formula  system  functional  remark  result
cubic TmAu(111)/trigonal SrMg2As2(0001) stack  -  r²SCAN+rVV10 with HSE06 band edges  this method failed a lab check: a barrier's change between two metals on one substrate; 4f levels left out  Schottky barrier height for electrons 0.59 eV; Schottky barrier height for holes 1.27 eV
Pd in place of Ti at the interface of TiSi(111) on Si(001)  1.12×10¹⁴ per cm²  DFT-r2SCAN  another sort of site lies lower; an idealized interface; this method failed its lab check  n-type SBH 0.42 eV; p-type SBH 0.36 eV
LaScO3(100) (orthorhombic perovskite structure) covered by RuAl(110)  -  r²SCAN+rVV10 with HSE06 band edges  -  Schottky barrier height for electrons 1.66 eV
ScRe2 contact on AlN(000-1)  -  r²SCAN with HSE06 band edges  this method failed its lab check  Schottky barrier height for electrons 1.18 eV; Schottky barrier height for holes 4.42 eV